Crystal; Space group; Case; Theory; Surface energy [J m⁻²]
GaAl2AsSb2(010) surface; No. 8; 4.2 Å film; DFT (r2SCAN); 0.5